formula & system & method & O–O–Si bond angle [degrees] \\
\hline
alpha-quartz silica & B replacing Si adjacent to Mg replacing Si, charge 0, C1 symmetry, atom: the defect's O, with 1 O and 1 Si as neighbours & r²SCAN & 105 \\